Calculated properties

Q: What does r2SCAN meta-GGA give for SrCdO2 in Pnma?
A: The lowest zone-centre optic mode frequency (negative when imaginary) is 61.81 cm⁻¹.

Q: What does SevenNet-l3i5+D3(BJ) (machine-learned potential) give for Cd2Sn2As2BiSb in C2, no. 5 (under uniaxial strain of -1.2% in the [100] direction)?
A: The lowest zone-centre optic mode frequency (negative when imaginary) is 28.32 cm⁻¹.